Within DFT-HSE06, zinc-blende indium nitride is found to have a calculated lowest direct bandgap of 0.397 eV. As measured, it has a band gap of 0.61 eV (zincblende, direct).
Within DFT-HSE06, rock-salt barium selenide ((001) biaxial strain, ε∥ = +2.4%, ε⊥ = 0) is found to have a calculated lowest direct bandgap of 3.267 eV. Experimentally, unstrained BaSe (NaCl structure, Fm-3m) has a smallest direct gap of 3.66 eV (2 K, at X).
Hf2Zr3O10 (space group R-3m) (at 7.5 GPa) was studied in DFT-PBE, where its calculated lowest direct bandgap equals 3.794 eV.
Within HSE06@PBE, rhombohedral GaInO3 (space group R-3) (biaxially strained by +2.4% in the (0001) plane) is found to have a calculated lowest direct bandgap of 3.102 eV. In the lab, unstrained GaInO3 (β-Ga2O3 type, C2/m) shows a band gap of 3.3 eV (approximate).
Within TASK, rhombohedral Ga2InYO6 (space group R3) ((10-10) biaxial strain, ε∥ = +3%, ε⊥ = 0) is found to have a calculated lowest direct bandgap of 3.346 eV.
Zn2PbGeO6 (space group R3) was studied in GW (G0W0 from PBE) (remark: doubtful: the step to a band edge, which was taken from another method's bands, may not hold here), where its calculated lowest direct bandgap equals 1.256 eV.
Within DFT (LDA), monoclinic Na2H2OSe (space group Pm) (pressure: 8 GPa) is found to have a calculated lowest direct bandgap of 2.636 eV.
tetragonal ordered Hf0.25Zr0.75O2 (space group P-42m) was studied in HSE06@PBE, where its calculated lowest direct bandgap equals 6.272 eV.